First-principles data

Within rev-vdW-DF2, the band of the bend of OH bonded to Hf and Si (one mode per cell) at the reacting site after the step O-HfI3* + H → O-HfI2* + HI (earlier: HfI4 binds at O-H and loses I as HI) on SiO$_{2}$(101) (α-cristobalite, 4.9 single silanols/nm²) (1.6 nm² cell) (remark: not checked against measurements; the product may have lower forms) is found to have an integrated IR absorption intensity per cell, polarised along the surface normal of 86 km/mol.